Calculated properties

1. gas-phase NH2⁺ formation via e⁻ + BCl(NH2)2 → BCl(NH2) + NH2⁺ + 2e⁻: B2GP-PLYP-D3(BJ)//ωB97X-D3(BJ) (remark: not checked against measurements) thermodynamic threshold energy at 0 K 16.53 eV
2. the gas-phase dissociative ionization e⁻ + HfCl3(NMe2) → HfCl2(NMe2) + Cl⁺ + 2 e⁻: ωB97M-V//ωB97X-D3(BJ) (remark: not checked against measurements) thermodynamic threshold energy at 0 K 18.30 eV
3. gas-phase DI channel e⁻ + CI4 → 2e⁻ + CI3⁺ + I: B2GP-PLYP-D3(BJ)//ωB97X-D3(BJ) (remark: this method's mean absolute error is over its lab check's limit) thermodynamic threshold energy at 0 K 9.01 eV
4. the gas-phase dissociative ionization e⁻ + Ir(iPr-amd)(CO)2 → Ir(iPr-amd)(CO) + CO⁺ + 2 e⁻, iPr-amd: N,N'-diisopropylacetamidinato: r2SCAN-D4//ωB97X-D3(BJ) (remark: not checked against measurements) thermodynamic threshold energy at 0 K 16.97 eV